Task: estimate the PBEsol result for Nb₂PdTe₄ in No. 12 (remark: without LO-TO splitting).
Answer: highest optical phonon frequency at Γ 247 1/cm

Task: estimate the EAM (force field) result for Ti4Ni in I4/m (remark: without LO-TO splitting).
Answer: highest optical phonon frequency at Γ 289 1/cm